Computed values

1. IrTaO₄ (P2₁/c): MACE-MPA-0 (machine-learned potential) bulk modulus B0 262 GPa
2. GaInN2 (P4/mmm): PBEsol bulk modulus B0 189 GPa
3. ordered HgSe₀.₅Te₀.₅ (R3m): PET-MAD-S 1.6+D3(BJ) (machine-learned potential) bulk modulus B0 44 GPa
4. Ga₁₀Fe₂HfSr (Pmmm): MACE-MPA-0 (machine-learned potential) bulk modulus B0 74 GPa